formula, system, method, remark, surface stress f along the 5.21 Å cell axis (f > 0 for tension) [N/m], tension-positive surface stress at right angles to the cell's 5.21 Å side [N/m], shear surface stress along the 5.21 Å cell edge (absolute value) [N/m]
"substrate-free Hf₀.₅Zr₀.₅O₂ film 6 cation layers thick, cut parallel to the (100) plane of the monoclinic P21/c crystal", "alternating planes of hafnium and zirconium, 1 by 2 cell, pristine surfaces", r²SCAN+rVV10, not checked against measurements, 0.76, -0.53, 0.00